AcSi2 in I41/amd | r²SCAN+rVV10 | magnetic moment 0.00 μB/atom
MnCoPtSn in P42/mmc | r²SCAN | magnetic moment 1.37 μB/atom
Mg2CdO3 in P-3m1, No. 164 | r²SCAN | magnetic moment 0.00 μB/atom
Ag8CdIn7Te8S7At in P1, No. 1 | HSEsol | magnetic moment 0.00 μB/atom
NaTa25Te6Se4 in P4, No. 75 | r²SCAN+rVV10 | magnetic moment 0.00 μB/atom
ScIn in Pm-3m, No. 221 | r²SCAN | magnetic moment 0.00 μB/atom
Cs6ZrTeF8 in Fm-3m, No. 225 | r²SCAN+rVV10 | magnetic moment 0.00 μB/atom
AgZnTe2 in I-42d, No. 122 | r²SCAN | magnetic moment 0.00 μB/atom
La2TeO6 in P2/c | r²SCAN | magnetic moment 0.00 μB/atom
RuAl6 in Cmcm, No. 63 | r²SCAN | magnetic moment 0.00 μB/atom
Li6MgTe4 in P42/nmc, No. 137 | r²SCAN | magnetic moment 0.00 μB/atom
Ti15Sn4MoO40 in P1, No. 1 | r²SCANh | magnetic moment 0.03 μB/atom